{"compound": "BaP", "space_group": "Pbca, orthorhombic", "method": "r²SCAN with spin–orbit coupling", "valence-band spin splitting Δv [meV]": 0.00, "valence-band spin-splitting strength αv [eV Å]": 0.00, "conduction-band spin splitting [meV]": 0.00, "conduction band spin splitting parameter αc [eV Å]": 0.00}
{"compound": "RbTl2CdCl5", "space_group": "Immm, orthorhombic", "method": "r²SCAN with spin–orbit coupling", "valence-band spin splitting Δv [meV]": 0.00, "valence-band spin-splitting strength αv [eV Å]": 0.00, "conduction-band spin splitting [meV]": 0.00, "conduction band spin splitting parameter αc [eV Å]": 0.00}
{"compound": "LiN3·H2O", "space_group": "P63/mcm, hexagonal", "method": "r²SCAN with spin–orbit coupling", "valence-band spin splitting Δv [meV]": 0.00, "valence-band spin-splitting strength αv [eV Å]": 0.00, "conduction-band spin splitting [meV]": 0.00, "conduction band spin splitting parameter αc [eV Å]": 0.00}
{"compound": "As2Se3", "space_group": "C2/m, monoclinic", "method": "r²SCAN with spin–orbit coupling", "valence-band spin splitting Δv [meV]": 0.00, "valence-band spin-splitting strength αv [eV Å]": 0.00, "conduction-band spin splitting [meV]": 0.00, "conduction band spin splitting parameter αc [eV Å]": 0.00}
{"compound": "Na5Y4Si4O16F", "space_group": "I-4, tetragonal", "method": "r²SCAN with spin–orbit coupling", "valence-band spin splitting Δv [meV]": 0.00, "conduction-band spin splitting [meV]": 0.00}
{"compound": "NH4VO2(HPO4)", "space_group": "Pca21, orthorhombic", "method": "r²SCAN with spin–orbit coupling", "valence-band spin splitting Δv [meV]": 0.00, "conduction-band spin splitting [meV]": 0.00}
{"compound": "K2SrPbF8", "space_group": "P2/m, monoclinic", "method": "r²SCAN with spin–orbit coupling", "valence-band spin splitting Δv [meV]": 0.00, "valence-band spin-splitting strength αv [eV Å]": 0.00, "conduction-band spin splitting [meV]": 0.00, "conduction band spin splitting parameter αc [eV Å]": 0.00}
{"compound": "dellaite (Ca6Si3O11(OH)2)", "method": "r²SCAN with spin–orbit coupling", "valence-band spin splitting Δv [meV]": 0.00, "valence-band spin-splitting strength αv [eV Å]": 0.00, "conduction-band spin splitting [meV]": 0.00, "conduction band spin splitting parameter αc [eV Å]": 0.00}
{"compound": "BaZn2(AsO4)2", "space_group": "R-3, rhombohedral", "method": "r²SCAN with spin–orbit coupling", "valence-band spin splitting Δv [meV]": 0.00, "valence-band spin-splitting strength αv [eV Å]": 0.00, "conduction-band spin splitting [meV]": 0.00, "conduction band spin splitting parameter αc [eV Å]": 0.00}
{"compound": "ordered Cd0.5Zn0.5In2O4", "space_group": "R3m, rhombohedral", "method": "r²SCAN with spin–orbit coupling", "valence-band spin splitting Δv [meV]": 0.00, "conduction-band spin splitting [meV]": 0.00}
{"compound": "BaIn2Sb4", "space_group": "Pnma", "method": "r²SCAN with spin–orbit coupling", "valence-band spin splitting Δv [meV]": 0.00, "valence-band spin-splitting strength αv [eV Å]": 0.00, "conduction-band spin splitting [meV]": 0.00, "conduction band spin splitting parameter αc [eV Å]": 0.00}
{"compound": "CsGeNbS5", "space_group": "P-1, triclinic", "method": "r²SCAN with spin–orbit coupling", "valence-band spin splitting Δv [meV]": 0.00, "valence-band spin-splitting strength αv [eV Å]": 0.00, "conduction-band spin splitting [meV]": 0.00, "conduction band spin splitting parameter αc [eV Å]": 0.00}
{"compound": "C21H23NO5S", "space_group": "P1, triclinic", "method": "r²SCAN with spin–orbit coupling", "valence-band spin splitting Δv [meV]": 0.00, "conduction-band spin splitting [meV]": 0.00}
{"compound": "InNb2F11", "space_group": "Ibam, orthorhombic", "method": "r²SCAN with spin–orbit coupling", "valence-band spin splitting Δv [meV]": 0.00, "valence-band spin-splitting strength αv [eV Å]": 0.00, "conduction-band spin splitting [meV]": 0.00, "conduction band spin splitting parameter αc [eV Å]": 0.00}
{"compound": "Na4Be3O5", "space_group": "C2/c, monoclinic", "method": "r²SCAN with spin–orbit coupling", "valence-band spin splitting Δv [meV]": 0.00, "valence-band spin-splitting strength αv [eV Å]": 0.00, "conduction-band spin splitting [meV]": 0.00, "conduction band spin splitting parameter αc [eV Å]": 0.00}
{"compound": "C3H9AlCl3P", "space_group": "P21/m", "method": "r²SCAN with spin–orbit coupling", "valence-band spin splitting Δv [meV]": 0.00, "valence-band spin-splitting strength αv [eV Å]": 0.00, "conduction-band spin splitting [meV]": 0.00, "conduction band spin splitting parameter αc [eV Å]": 0.00}